Calculated properties

Within r2SCAN+rVV10, the ligand transfer F* + SiCl4 → Cl* + SiFCl3, which hands Cl to a top Ga atom (originally bonded to 3 F and 2 O) on fluorinated β-Ga2O3(010), with 11.6 F per nm² (1.37 nm² cell) (remark: this method missed its lab check on barriers; the surface is metastable, as it has a lower form) is found to have a forward activation barrier starting from the adsorbed reactant of 0.41 eV, an E_TS relative to the separated reactants of -0.37 eV and a backward barrier from the adsorbed product state of 0.50 eV.

Within HSE06-D3(BJ)//r2SCAN+rVV10, the etch step (*Si)2(*SiH)SiF + HF(g) → (*Si)(*SiH)SiF2 + *SiH (HF breaking the Si-Si back bond; biaxially strained by -2%) on H-Si(100) surface (2×1, 1 H on each dimer atom) (in-plane cell area of 1.14 nm²) (remark: r2SCAN+rVV10 missed its lab check on barriers) is found to have an E(TS) − E(adsorbed reactants) of 1.76 eV, an E_TS (relative to separated reactants) of 1.44 eV and an E_a,rev of 2.00 eV.

Within ωB97M-V//r2SCAN+rVV10, the reaction NH2* + OctPO3H2 → C8H18O3P* + NH3 (OctPO3H2 = octylphosphonic acid) on a-Si3N4 with 4.3 NH2/nm² and 4.3 NH/nm² (supercell area of 2.33 nm²) (remark: r2SCAN+rVV10 missed its lab check on barriers; its edge-sharing tetrahedra may be unusually reactive; one patch of a glass that a learned potential made; the slab has a lower form) is found to have an E_TS − E_IS, with the adsorbed state as initial state (IS) of 0.52 eV and an apparent activation energy relative to the separated reactants of -1.29 eV.

The reaction AsH2C(CH3)3(g) → AsHC(CH3)3* + H* (dissociative adsorption) at the two atoms of one dimer (bare Ge and bare Ge) on clean silicon (001) surface with a 2×1 reconstruction (surface supercell of 2.36 nm²) was studied in HSE06-D3(BJ)//r2SCAN+rVV10 (remark: r2SCAN+rVV10 missed its lab check on barriers), where its surface reaction barrier from the adsorbed reactant, E_act equals 0.89 eV, its TS energy vs. separated reactants equals -0.76 eV and its E_a,rev equals 1.34 eV.

The reaction O-WCl4* + H2O → O-WCl3(OH)* + HCl (co-reactant's ligand exchange; following O-H* + WCl5 → O-WCl4* + HCl; the grafted W is bonded to one O and one OH of the surface) on α-cristobalite SiO2(101) terminated by 4.9 non-geminal single silanol groups per nm² (surface supercell of 1.63 nm²) was studied in rev-vdW-DF2//r2SCAN+rVV10 (remark: r2SCAN+rVV10 missed its lab check on barriers; the saddle may be that of another motion), where its surface reaction barrier from the adsorbed reactant, E_act equals 1.04 eV, its TS energy vs. separated reactants equals -0.19 eV, its backward barrier from the adsorbed products equals 0.01 eV and its overall reaction barrier, maximum energy rise from any state to a subsequent state, including product desorption equals 1.41 eV.

The ligand transfer F* + AlCl(CH3)2 → Cl* + AlF(CH3)2, which hands Cl to a top Hf atom (originally bonded to 5 F and 1 O) on non-crystalline HfO2 with 6.7 F atoms per square nanometre (cell area 1.19 nm²) was studied in HSE06-D3(BJ)//r2SCAN+rVV10 (remark: r2SCAN+rVV10 missed its lab check on barriers; a higher saddle may lie on the way; a lower path may exist; one patch of a glass that a learned potential made; the barrier may be largely the molecule's release from another site; the surface is metastable, as it has a lower form), where its forward activation barrier starting from the adsorbed reactant equals 0.91 eV, its E_TS relative to the separated reactants equals -1.15 eV, its backward barrier from the adsorbed product state equals 0.76 eV and its overall activation energy with desorption included, taken as the largest climb from any state to a later one equals 2.05 eV.

The reaction Mo(cht)(CO)3 → Mo(cht)(CO)2* + CO* (Mo(cht)(CO)3 = tricarbonyl(cycloheptatriene)molybdenum) on bare ruthenium(0001) (supercell area of 1.01 nm²) was studied in r2SCAN+rVV10 (remark: this method missed its lab check on barriers; a higher saddle may lie on the way; a lower path may exist; the adsorbed molecule has a nearly broken bond), where its E_TS − E_IS, with the adsorbed state as initial state (IS) equals 0.63 eV.

The reaction Si2H5* → SiH* + SiH4(g) (elimination from an adsorbed fragment; the group's SiH3 leaves with one of its own H atoms) at two bonded surface atoms (Ge-Si2H5 and Ge-H) on otherwise H-covered Ge(110) (1.36 nm² cell) was studied in ωB97M-V//r2SCAN+rVV10 with a CCSD(T) cluster correction (remark: not checked against measurements), where its activation energy E_a equals 1.95 eV, its backward barrier from the adsorbed products equals -0.02 eV and its overall reaction barrier, maximum energy rise from any state to a subsequent state, including product desorption equals 2.23 eV.

Within rev-vdW-DF2//r2SCAN+rVV10, the reaction O-H* + MoO2Cl2 → O-MoO2Cl* + HCl (first ligand exchange) on hydroxylated hexagonal La2O3(0001), with 10.0 OH per nm² (1.20 nm² cell) (remark: r2SCAN+rVV10 missed its lab check on barriers; a higher saddle may lie on the way; a lower path may exist; the saddle covers only a later part of the step; the saddle may be that of another motion) is found to have an activation energy relative to the initial point of the path of 1.31 eV, a TS energy vs. separated reactants of -1.51 eV, a barrier for the back reaction out of an intermediate of 0.01 eV and an overall reaction barrier, maximum energy rise from any state to a subsequent state, including product desorption of 1.57 eV.

Within RPBE//r2SCAN+rVV10, the reaction butanal → C4H7O* + H* (by C-H scission, with the H going to the surface's N) on clean (100)-oriented TiN surface (supercell area of 1.16 nm²) (remark: r2SCAN+rVV10 missed its lab check on barriers; the path was followed in a higher electronic state) is found to have an E_TS − E_IS, with the adsorbed state as initial state (IS) of 1.23 eV and an apparent activation energy relative to the separated reactants of 1.08 eV.

Within optB88-vdW//r2SCAN+rVV10, the reaction AlMe2(OiPr) → AlMe2* + OiPr* (AlMe2(OiPr) = isopropoxodimethylaluminium) on bare Mo(110) (1.12 nm² cell) (remark: r2SCAN+rVV10 missed its lab check on barriers; a lower path may exist; other bonds change too) is found to have an E_TS − E_IS, with the adsorbed state as initial state (IS) of 0.54 eV, an apparent activation energy relative to the separated reactants of -1.96 eV and a largest E_a from a path minimum of 0.55 eV.

Within RPBE//r2SCAN+rVV10, the reaction GaCH3(g) + H* → GaH(CH3)* (insertion in a surface bond) at a surface P atom on H-covered In0.5Ga0.5P(001)-2×2 (one H on each dimer, 1.28 nm² cell) (remark: not checked against measurements; one random arrangement of the alloy) is found to have a surface reaction barrier from the adsorbed reactant, E_act of 0.53 eV, a TS energy vs. separated reactants of 0.41 eV and an E_a,rev of 1.20 eV.

Within rev-vdW-DF2//r2SCAN+rVV10, the reaction C2H3O2* + H2 → AcOH + H* at a full inhibitor layer of acetic acid (bound by AcOH + OH* → C2H3O2* + H2O; 3.9 per nm²) on a-Ta2O5 slab with 4.7 surface OH per nm² (supercell area of 1.27 nm²) (remark: r2SCAN+rVV10 missed its lab check on layers' densities and losses; one patch of a glass that a learned potential made; the reference surface relaxed to a lower form; the slab has a lower form) is found to have an E_TS − E_IS, with the adsorbed state as initial state (IS) of 0.88 eV, an apparent activation energy relative to the separated reactants of 0.79 eV, an E(adsorbed products) − E(separated reactants) of 0.80 eV, an overall reaction energy, separated reactants to separated products of 1.85 eV and a product desorption energy of 1.05 eV.

Within RPBE//r2SCAN+rVV10, the reaction P (adatom) + As (top layer) → P (top layer) + As (adatom) (an adatom's exchange into the top layer) on clean (110)-oriented AlAs surface (surface supercell of 1.36 nm²) (remark: not checked against measurements; a lower path may exist) is found to have an activation energy E_a of 0.81 eV and an E_a,rev of 0.95 eV.

Within HSE06-D3(BJ)//r2SCAN+rVV10, the reaction Si2H6(g) → SiH3* + SiH3* (dissociative adsorption; SiH3 goes to the C atom and SiH3 to the Si atom) at an atom of a step's edge and a top atom bonded to it (bare Si and bare C) on bilayer-stepped 4H-SiC(000-1), otherwise H-saturated (surface supercell of 2.62 nm²) (remark: r2SCAN+rVV10 missed its lab check on barriers) is found to have a surface reaction barrier from the adsorbed reactant, E_act of 0.01 eV, a TS energy vs. separated reactants of -0.84 eV and a max(E_j − E_i) over all states i and later states j of the reaction path of 0.01 eV.

The reaction NH2* + H* → NH3(g) (recombinative desorption) at two neighbouring top atoms (Al-NH2 and Al-H) on otherwise H-covered AlN(0001) (H on three top atoms in four, 1.00 nm² cell) was studied in r2SCAN+rVV10 (remark: this method missed its lab check on barriers; the path was followed in a higher electronic state; the surface rearranged as it relaxed), where its E_a equals 2.59 eV, its backward activation energy from the adsorbed product complex equals 0.78 eV and its effective barrier with desorption included (largest climb from any state to a later one along the reaction path) equals 4.22 eV.

Within optB88-vdW//r2SCAN+rVV10, the reaction C2H3O2* + H2O → AcOH + OH* at a full inhibitor layer of acetic acid (bound by AcOH + OH* → C2H3O2* + H2O; 3.4 per nm²) on OH-terminated a-WO3 (4.1 OH/nm²) as a model for tungsten native oxide (supercell area of 1.46 nm²) (remark: r2SCAN+rVV10 missed its lab check on layers' densities and losses; a higher saddle may lie on the way; one patch of a glass that a learned potential made; other bonds change too) is found to have an E_TS − E_IS, with the adsorbed state as initial state (IS) of 1.80 eV.

The reaction Si-O + H2O → Si-OH + H-O of one molecule with one Si-O bond in ZrSiO4 in non-crystalline form (one representative site: d(Si–O) = 1.64 Å, attacked Si neighbors 4 O, leaving O neighbors 1 Si + 2 Zr, ∠Si–O–X = 113°, 132° from this bond) was studied in PBE0-D3(BJ) on r2SCAN+rVV10 geometries (remark: barely checked against measurements; a learned potential made the glass; other bonds change too; probably about 0.2 eV too low, to judge by coupled cluster on molecules; the search is unsure in glasses with a metal; the highest of 3 saddles; the H passes by way of another atom; includes the molecule's move from another atom, where it may react more easily; a higher saddle may lie on the way), where its barrier height from the molecule's lowest-energy configuration adjacent to the bond equals 2.08 eV.

The reaction O-H* + Zr(NEtMe)4 → O-Zr(NEtMe)3* + HNEtMe (first ligand exchange) on hydroxylated α-Al2O3(0001) with 15.3 bridging OH/nm² (surface supercell of 1.37 nm²) was studied in RPBE//r2SCAN+rVV10 (remark: r2SCAN+rVV10 missed its lab check on barriers), where its surface reaction barrier from the adsorbed reactant, E_act equals 0.40 eV, its TS energy vs. separated reactants equals 2.03 eV and its backward barrier from the adsorbed products equals 0.04 eV.

Within rev-vdW-DF2//r2SCAN+rVV10, the reaction Mg (adatom) + Al (top layer) → Mg (top layer) + Al (adatom) (an adatom's exchange into the top layer) on clean (110)-oriented AlAs surface (surface supercell of 1.36 nm²) (remark: not checked against measurements; its electronic state is in doubt) is found to have an activation energy E_a of 1.80 eV and an E_a,rev of 1.32 eV.

Within r2SCAN+rVV10, the etch step *WOF2 + *F → WOF3(g) (the W is an adatom, and takes F from the terrace) on W(110) with its terrace covered by 3.5 F per nm² (cell area 1.13 nm²) (remark: not checked against measurements; a higher saddle may lie on the way) is found to have an energy barrier of 0.87 eV and a backward barrier from the adsorbed product state of 0.86 eV.

The reaction GaCl3(g) + H* → GaCl2* + HCl(g) (exchange with a surface group; the molecule's Cl atom bonds to the surface group's H atom, and the rest of the molecule stays on the surface) at a surface Ga atom on H-terminated GaN(0001) (H coverage of 3/4 monolayer, surface supercell of 1.05 nm²) was studied in HSE06-D3(BJ)//r2SCAN+rVV10 (remark: not checked against measurements; a lower path may exist), where its surface reaction barrier from the adsorbed reactant, E_act equals 1.62 eV, its TS energy vs. separated reactants equals -0.20 eV and its backward barrier from the adsorbed products equals 1.23 eV.

The reaction As (second layer) + Si (top layer) → As (top layer) + Si (second layer) (direct exchange between the top two layers; the two bonded atoms swap places directly, with no adatom or vacancy to help) on clean silicon (001) surface with a 2×1 reconstruction (surface supercell of 2.36 nm²) was studied in RPBE//r2SCAN+rVV10 (remark: not checked against measurements; a bare dimer is flat rather than buckled in some state), where its activation energy E_a equals 1.02 eV and its E_a,rev equals 1.89 eV.

Within r2SCAN+rVV10, the reaction Si2H6(g) → SiH3* + SiH3* (dissociative adsorption) at the two atoms of one dimer (bare Si and bare Si) on Si(001)-2×1 with H background coverage around the reaction site and one Ga surface atom at the nearest like site not bonded to that site (Ga with no H attached, in-plane cell area 2.36 nm2) (remark: this method missed its lab check on barriers) is found to have a surface reaction barrier from the adsorbed reactant, E_act of 0.61 eV, a TS energy vs. separated reactants of 0.04 eV, an E_a,rev of 2.74 eV and a max(E_j − E_i) over all states i and later states j of the reaction path of 0.61 eV.

The reaction Ru(EtCp)2 → Ru(EtCp)* + EtCp* (Ru(EtCp)2 = bis(ethylcyclopentadienyl)ruthenium) on a-TiO2 slab with 4.1 surface OH per nm² (supercell area of 1.46 nm²) was studied in optB88-vdW//r2SCAN+rVV10 (remark: r2SCAN+rVV10 missed its lab check on barriers; a higher saddle may lie on the way; one patch of a glass that a learned potential made; the saddle covers only part of the step; the saddle may be that of another motion), where its E_TS − E_IS, with the adsorbed state as initial state (IS) equals 3.03 eV and its apparent activation energy relative to the separated reactants equals 1.59 eV.

The reaction C4H4N* + H2 → pyrrole + H* at a full inhibitor layer of pyrrole (bound by pyrrole → C4H4N* + ½ H2; 4.0 per nm²) on bare copper(111) (supercell area of 1.48 nm²) was studied in rev-vdW-DF2//r2SCAN+rVV10 (remark: r2SCAN+rVV10 missed its lab check on layers' densities and losses), where its E_TS − E_IS, with the adsorbed state as initial state (IS) equals 0.88 eV, its apparent activation energy relative to the separated reactants equals 0.81 eV, its E(adsorbed products) − E(separated reactants) equals -0.64 eV, its overall reaction energy, separated reactants to separated products equals 0.19 eV, its overall energy change from isolated reactants to isolated products (with annealing of the surface) equals 0.02 eV and its product desorption energy equals 0.82 eV.

Within optB88-vdW//r2SCAN+rVV10, the reaction SiMe3(NMe2) → C5H14NSi* + H* (by C-H scission; SiMe3(NMe2) = (dimethylamino)trimethylsilane) on clean (001) surface of C54-TiSi2 (supercell area of 1.57 nm²) (remark: r2SCAN+rVV10 missed its lab check on barriers; includes a rearrangement of the surface; the slab has a lower form) is found to have an E_TS − E_IS, with the adsorbed state as initial state (IS) of 0.99 eV.

Within r2SCAN+rVV10, the reaction O-H* + ZrCp(NMe2)3 → O-Zr(C5H5)(NMe2)2* + HNMe2 (first ligand exchange) on hydroxylated monoclinic ZrO2(-111), with 4.5 bridging OH per nm² (1.33 nm² cell) (remark: this method missed its lab check on barriers; the saddle covers only part of the step; the saddle may be that of another motion) is found to have an E_a (relative to an intermediate) of 0.22 eV, a TS energy vs. separated reactants of -2.10 eV, a backward barrier from the adsorbed products of 0.40 eV and an overall reaction barrier, maximum energy rise from any state to a subsequent state, including product desorption of 0.27 eV.

The reaction P (adatom) + As (top layer) → P (top layer) + As (adatom) (an adatom's exchange into the top layer) on clean (110)-oriented InAs surface (surface supercell of 1.57 nm²) was studied in HSE06-D3(BJ)//r2SCAN+rVV10 (remark: not checked against measurements; a lower path may exist), where its activation energy E_a equals 0.51 eV, its E_a,rev equals 0.48 eV and its max(E_j − E_i) over all states i and later states j of the reaction path equals 0.51 eV.

The reaction O-H* + TiCl4 → O-TiCl3* + HCl on Cu2O(100) with 5.6 bridging OH/nm² (model of native copper oxide) (supercell area of 1.43 nm²) was studied in HSE06-D3(BJ)//r2SCAN+rVV10 (remark: r2SCAN+rVV10 missed its lab check on barriers; includes a rearrangement of the surface), where its E_TS − E_IS, with the adsorbed state as initial state (IS) equals 0.52 eV.

The reaction BuPO3H2 → C4H10O3P* + H* (by C-H scission; BuPO3H2 = butylphosphonic acid) on bare Pt(111) (1.07 nm² cell) was studied in r2SCAN+rVV10 (remark: this method missed its lab check on barriers; its electronic state is in doubt), where its E_TS − E_IS, with the adsorbed state as initial state (IS) equals 0.88 eV and its apparent activation energy relative to the separated reactants equals -0.76 eV.

The reaction C-H* + MoO2Cl2 → C-MoO2Cl* + HCl (ligand exchange on a hydrogen-ended surface) on diamond(111), with one H on each top C atom (surface supercell of 0.88 nm²) was studied in r2SCAN+rVV10 (remark: not checked against measurements), where its surface reaction barrier from the adsorbed reactant, E_act equals 3.64 eV, its TS energy vs. separated reactants equals 3.23 eV, its backward barrier from the adsorbed products equals 1.90 eV and its overall reaction barrier, maximum energy rise from any state to a subsequent state, including product desorption equals 3.64 eV.